## W6Ag, (110) film, about 8 Å thick ({521} on the underlying cubic axes)
LDA results
workfunction: 4.4 eV

## (010)-oriented La2NiSb surface in Pnma, no. 62, 11.2 Å film
HSE12s results
workfunction: 3.1 eV

## (110)-oriented HfNbPdTi surface in P4mm, no. 99, 6.9 Å film
HSE results
workfunction: 4.1 eV

## (11-20)-oriented MgSc2Se surface in R-3m, no. 166, 9.0 Å film
LDA results
workfunction: 3.4 eV

## (110)-oriented AlMnPtRh surface in F-43m, no. 216, 6.4 Å film
r²SCAN results
workfunction: 4.7 eV

## (110)-oriented CuMg3Sc4 surface in P4/mmm, no. 123, 9.2 Å film
r²SCAN+D3(BJ) results
workfunction: 3.5 eV

## (100)-oriented Ba2Cu3O5 surface in Cmmm, no. 65, 7.9 Å film
optPBE-vdW results
workfunction: 4.2 eV

## (100)-oriented Ni2Si2Y3 surface in Immm, no. 71, 6.0 Å film
r²SCAN results
workfunction: 3.5 eV